Calculated properties

With B3LYP-D4/C-PCM, we obtain for the aqueous cleavage of the Si-O bond of Si(OH)3-OAs(OH)2 (a cluster model of arsenic-doped oxide) by water (associative route in pure H₂O, 3 explicit waters in addition to the reactants) (remark: this method missed its lab check) a G(top) − G(bottom) at 25 °C for the two points that set the ωB97M-V barrier of 78.5 kJ mol⁻¹.

Calculations on the reaction Mo(PhEt)2 → C16H19Mo* + H* (by C-H scission; Mo(PhEt)2 = bis(ethylbenzene)molybdenum) at a full inhibitor layer of ethanol (bound by EtOH → C2H5O* + ½ H2; 6.7 per nm²), less one molecule per cell, on clean (110) surface of tungsten (1.48 nm² surface unit cell, gas-phase pressure of 10 Pa) with transition-state theory on r²SCAN+rVV10 (remark: not checked against measurements; an unconfirmed saddle; the inhibitors move aside, over an unknown barrier; the reference layer relaxed to a lower form; with estimated vibrations) yield an Arrhenius activation energy for reaction from the adsorbed state (250 °C) of 1.03 eV, a log10 of the frequency factor for reaction of the adsorbed molecule in s⁻¹ at 250 °C of 11.6, a lg(k/s⁻¹) for the reaction starting from the adsorbed state, 250 °C of 1.7, a log10 of the reverse rate constant in s⁻¹ at 250 °C of 1.1 and a log10 of the reactive sticking coefficient at 250 °C of -12.9.

With harmonic transition-state theory on r²SCAN+rVV10//rev-vdW-DF2, we obtain for the reaction HF* → F* + H* on Si-terminated tetragonal MoSi2(112) precovered with 14.5 F per nm² (periodic surface cell of 1.24 square nanometres) (remark: the same calculation in rev-vdW-DF2 missed its lab check on clean surfaces' barriers; the layer has a lower arrangement that the search missed; the surface itself rearranges; the layer rearranges into a higher form than its reference, and a lower one may exist; may include a further rebuilding of the surface) a log10 of the reactive sticking probability at 300 °C, assuming no blocking by the layer of -6.8.

With ωB97M-V//r²SCAN+rVV10, we obtain for the reaction AlCl* + F* + SiCl4(g) → AlCl2* + SiFCl3(g) at a top Al atom (originally bonded to 5 F) on α-AlF₃, (112̄0) surface (in-plane supercell area: 1.39 nm2) (remark: not checked against measurements; a state may be metastable) a ΔE_rxn for the ligand-uptake step of 0.24 eV.

With HSE06 (partly with r²SCAN force constants) + T-matrix and Boltzmann transport, we obtain for a substitutional zirconium impurity at the hafnium site (Zr_{Hf}) in monoclinic HfO₂ (neutral, defect concentration 1 × 10²⁰ cm⁻³) (remark: the same calculation in r2SCAN missed its lab check; the host's anharmonic force constants fit less well than usual) an average inverse relaxation time for phonon-defect scattering at 1.5 THz (mass term only) of 0.26 ns⁻¹, an average inverse relaxation time for phonon-defect scattering at 2 THz (mass term only) of 0.88 ns⁻¹, an average inverse relaxation time for phonon-defect scattering at 3 THz (mass term only) of 6.2 ns⁻¹, an average inverse relaxation time for phonon-defect scattering at 4 THz (mass term only) of 25 ns⁻¹, an average inverse relaxation time for phonon-defect scattering at 6 THz (mass term only) of 37 ns⁻¹ and an average inverse relaxation time for phonon-defect scattering at 8 THz (mass term only) of 48 ns⁻¹.

Calculations on an O atom (bonded to 4 In; 2.73 Å from the defect) at interstitial H (charge -1; as H on metal; nearest metals In at 1.9 Å, In at 2.3 Å, Zn at 2.6 Å, Zn at 2.9 Å and In at 3.2 Å) in amorphous indium zinc oxide with an atomic In:Zn ratio of 5:1 with r2SCAN meta-GGA (remark: not checked against measurements; a learned potential made the glass; usually not the lowest form at this charge; without the cell's charged background, about 0.2 eV higher per unit of positive charge; with the core hole its sign may differ) yield an O 1s binding energy shift without final-state effects, relative to the O average in the defect-free film of -0.24 eV and an initial-state chemical shift of the O 1s XPS binding energy from the same atom's defect-free value of -0.20 eV.

Calculations on B bound to the Ni vacancy in cubic AlNi₃ in Pm3̄m, #221 (B with 5 neighboring Ni, incl. vacancy formation, μ_B from B₂H₆ with H₂ released, μ_Ni from pure Ni) with RPBE on rescaled r²SCAN geometries (remark: not checked against measurements; run without spin, though r2SCAN would give the crystal moments) yield an E_sol (no ZPE) of 0.52 eV and a ZPE-corrected solution energy (ZPE from r2SCAN) of 0.19 eV.

Calculations on CF₂ on an a-InGaZnO₄ surface with an OH density of 6.9 nm⁻² (intact molecule, surface coverage 0.86 nm^-2) with r²SCAN+rVV10 (remark: one small patch, and a learned potential made the glass; the surface is metastable, as it has a lower form; a bond of the surface opens) yield a d_min(C_ads-Ga_surf) of 2.01 Å, a d_min(C_ads-O_surf) of 1.38 Å, a minimum H-bond length, surface O-H···F (H···acceptor distance) of 2.00 Å and a largest C-F bond length change, adsorbed minus free molecule of 0.090 Å.

Calculations on β-Ga₂O₃:Ta (C2/m, [Ta] = 9.5×10²⁰ cm⁻³, on 2.5% of Ga sites) (periodic supercell, dopant charge state q = 0, site next to 6 O, undoped r2SCAN cell parameters, SOC not included) with LAK on r²SCAN geometries (remark: the same calculation in HSE06 missed its lab check) yield a ΔEBM (pristine host, rigid-band model, equal electron density) of 1.027 eV, an optical effective mass of the undoped host in the rigid-band approximation at the same electron concentration of 0.427 m_e and an unscreened ħω_p (undoped host, rigid bands, same electron concentration) of 1.75 eV.

With ωB97M-V//r²SCAN+rVV10 with a CCSD(T) cluster correction, we obtain for the etch step (*O)3Si(CH3) + HF(g) + H2O(g) → (*O)3SiF + CH4(g) + H2O(g) (HF replacing CH3, with H2O as the proton's relay) on amorphous SiO2 with 4.1 Si-CH3 per nm² (bonded neighbors of one Si in the initial state: O (1.62 Å), O (1.64 Å), O (1.67 Å), C (1.85 Å), lateral cell area 1.45 nm²) (remark: not checked against measurements; may include the release of crowding strain; one patch of a glass that a learned potential made; one site of one small amorphous model) a ΔE (separated reactants → separated products) of -1.68 eV, a reaction energy before product desorption, relative to the separated reactants of -2.04 eV and a desorption energy of the two gaseous products together of 0.36 eV.

Calculations on polar orthorhombic (space group No. 29) HfO₂ with Si on 6.25% of cation sites and uncompensated V_O on 1.56% of the O sublattice (σ = 0, Hf₃₀Si₂O₆₃ SQS (one configuration), homogeneous P reversal through Pbcm, O anions traversing the metal planes) with r²SCAN+rVV10 (remark: this method missed its lab check; real films switch at far lower fields) yield an intrinsic Ec from the steepest slope of the path (forward) of 22.0 MV/cm and an ideal coercive field from the steepest point of the switching energy profile, backward of 19.4 MV/cm.

Calculations on a 4-layer stack of WSi2N4 in AbBcBbA BcCaCcB AbBcBbA BcCaCcB stacking (site letters run upward through the stack, cations lowercase and anions uppercase) with optB86b-vdW (remark: not checked against measurements) yield a vdW gap d_vdW between layers 1 and 2 from the bottom (atomic plane to atomic plane) of 2.988 Å, a vdW gap d_vdW between layers 2 and 3 from the bottom (atomic plane to atomic plane) of 2.989 Å and a vdW gap d_vdW between layers 3 and 4 from the bottom (atomic plane to atomic plane) of 2.988 Å.

With rev-vdW-DF2, we obtain for bond cleavage in (CH₃)₃CN* yielding CH₃C(CH₂)(CH₃)N* and H* on the Mo/N-terminated (001) facet of β-phase Mo₂N (remark: this method missed its lab check) an activation energy (Ea) relative to the adsorbed reactant state of 0.80 eV.

With rev-vdW-DF2, we obtain for the reaction O2* → 2 O* on Sc/Si-terminated ScSi(010) (axes c < a < b) (remark: not checked against measurements; the program warned about an electronic state) a reaction energy with each species adsorbed separately of -3.97 eV.

With r²SCAN with a full core hole, we obtain for an O atom (of a hydroxyl; neighbours Zn at 1.97 Å (which has 4 O), In at 2.15 Å (5 O), Zn at 2.24 Å (4 O); H at 1.005 Å; 1.0 Å from the defect) at interstitial H (charge +1; as a hydroxyl; nearest metals Zn at 2.4 Å, In at 2.5 Å, Zn at 2.6 Å, In at 2.7 Å and Ga at 3.0 Å) in amorphous mixed oxide of indium, gallium and zinc in the atomic proportions 4:2:3 (broadening = 1 eV, energy calibrated to expt. ZnO peak) (remark: not checked against measurements; a learned potential made the glass) an oxygen K-edge photoabsorption cross section at peak 1 of 2 of 1.13 Mb and a σ_peak (O K-edge, 2nd of 2 peaks) of 1.06 Mb.

Calculations on the gas-phase dissociation TiCl3(NHMe) → TiCl2(NHMe) + Cl with PBE0-D3(BJ)//ωB97X-D3(BJ) (remark: not checked against measurements) yield a bond cleavage energy at 0 K of 4.04 eV.

Calculations on interstitial B in InAl7N8 in Cm (an ordered alloy) with G0W0@r²SCAN + r²SCAN relaxation energies (remark: a lower state may be missing; an unsure finite-size correction; the host's gap may be too narrow; not converged with the cell's size; not checked against measurements) yield a (+3/+2) thermodynamic transition level above the valence band edge of 2.61 eV.

Calculations on an interstitial tungsten atom (Wᵢ) in diamond cubic Si (uncharged defects at 1E20/cm3, 300 K, relaxation-time approx.) with r²SCAN + T-matrix and Boltzmann transport (remark: this method missed its lab check) yield a phonon frequency at 50% cumulative lattice thermal conductivity of 1.3 THz and a phonon mean free path Λ corresponding to a normalized cumulative thermal conductivity of 50% of 750 nm.

Calculations on the reaction Ni(CH2CHCH2)(Cp)* + H* → Ni(CH2CHCH2)* + CpH* on Si-terminated NiSi2(111) with harmonic transition-state theory on RPBE//rev-vdW-DF2 (remark: the path may rise further; only an estimate, as no saddle converged) yield a log10 of the forward reaction rate per site in s⁻¹ at unit coverages and 200 °C of 2.1, a log10 of the forward reaction rate per site in s⁻¹ at unit coverages and 300 °C of 4.1, a log10 of the forward reaction rate per site in s⁻¹ at unit coverages and 400 °C of 5.6 and a common logarithm of the rate constant of the back reaction in s⁻¹ per site, at 300 °C and unit coverages of -6.6.

Calculations on an O atom (neighbours Ga at 1.83 Å (which has 2 O), Ga at 1.86 Å (4 O), Ga at 1.93 Å (5 O); 2.95 Å from the defect) at an O vacancy holding one H (charge 0; as H on metal; the missing O was bonded to 2 Ga and 1 Zn; nearest metals Ga at 1.6 Å, Ga at 1.9 Å, Zn at 2.5 Å, Zn at 3.0 Å and Zn at 3.3 Å) in amorphous Ga-Zn oxide (Ga:Zn = 1:1) with HSE06 on r²SCAN geometries (remark: a learned potential made the glass; this form is never the stable one in HSE06) yield an integrated s spin density within the atom's PAW sphere of 0.005 electrons and a p-orbital spin population in the atom's PAW sphere of 0.062 electrons.

With r²SCAN+rVV10//rev-vdW-DF2, we obtain for the reaction CH3C(O)2CHC(CH2)O* → CH3C(O)2CHC(CH)O* + H* on Ru(10-11) (remark: not checked against measurements) a reaction energy with each species adsorbed separately of 0.01 eV.

Calculations on adsorbed cyclic CH(SiH₃)CHCHCHCH on the Si-terminated RhSi(011) surface (MnP structure type, lattice parameters b < a < c) with optB88-vdW//rev-vdW-DF2 (remark: the same calculation in rev-vdW-DF2 missed its lab check; a pose with a barely broken bond is lower; some starts fell apart, so it may be short-lived) yield an Ead (negative = bound) of -1.66 eV and a ΔEf (vs. SiH₄(g), CH₄(g), H₂(g)) of 4.31 eV.

With PBE0-D3(BJ)/SMD//B3LYP-D4, we obtain for aqueous hydrolysis of the silicon–nitrogen bond by H2O in silicon nitride modeled as the Si(OH)₃-NH₂ cluster (associative route in pure H₂O, 2 explicit waters in addition to the reactants) (remark: this method missed its lab check) a reactant-complex free energy at 25 °C, referenced to the free reactants of 1.6 kJ mol⁻¹, a Gibbs free energy of the first transition state (Si-O bond formation and 2 H transfers) relative to the separated reactants at 25 °C of 50.0 kJ mol⁻¹, a ΔG(INT) vs. separated reactants (adduct, 25 °C) of -7.6 kJ mol⁻¹, a Gibbs free energy of TS2 (Si–N bond cleavage) relative to the separated reactants at 25 °C of 5.4 kJ mol⁻¹ and a free energy of the product complex with respect to the isolated reactants at 25 °C of -42.7 kJ mol⁻¹.

With optB88-vdW//rev-vdW-DF2, we obtain for *CHCHCHC → *CCHCHC + *H on the Al/Ir-terminated IrAl(110) facet (remark: the same calculation in rev-vdW-DF2 missed its lab check) an activation energy (Ea) relative to the adsorbed reactant state of 0.46 eV.